hydroxylated rutile SnO2(110), with 4.7 terminal OH and 4.7 bridging OH per nm², reaction O-InCl2* + H2O → O-InCl(OH)* + HCl (co-reactant's ligand exchange; following O-H* + InCl3 → O-InCl2* + HCl; the grafted In is bonded to one O and one OH of the surface), 1.29 nm² cell by r2SCAN+rVV10 (remark: sensitive to the slab's thickness) → d(H–Cl) at the TS (bond formed) 1.43 Å, d(In–O) at the TS (bond formed) 2.03 Å, d(O–H) at the TS (bond cleaved) 1.38 Å, d(In–Cl) at the TS (bond cleaved) 3.46 Å, lower limit of the transition-state imaginary frequency 143 cm⁻¹
otherwise clean InN(10-10), reaction H2(g) + Cl* → H* + HCl(g) (exchange with a surface group; the molecule's H atom bonds to the surface group's Cl atom, and the rest of the molecule stays on the surface) at a surface In atom, a neighbouring N bears H, 1.61 nm² cell by r2SCAN+rVV10 (remark: the saddle may be that of another motion) → d(H–Cl) at the TS (bond formed) 1.32 Å, transition-state interatomic distance of the H–H bond broken in the reaction 1.54 Å, d(In–Cl) at the TS (bond cleaved) 3.78 Å, lower limit of the transition-state imaginary frequency 21 cm⁻¹
α-cristobalite SiO2(101) at a hydroxyl coverage of 4.9 nm⁻² (one OH per silanol Si), reaction O-GaCl2* + H2O → O-GaCl(OH)* + HCl (co-reactant's ligand exchange; following O-H* + GaCl3 → O-GaCl2* + HCl; the grafted Ga is bonded to one O and one OH of the surface), simulation box cross-sectional area: 1.63 nm2 by r2SCAN+rVV10 → TS bond length of the new H-Cl bond 1.73 Å, TS bond length of the new Ga-O bond 1.92 Å, TS bond length of the scissile O-H bond 1.07 Å, TS bond length of the scissile Ga-Cl bond 3.08 Å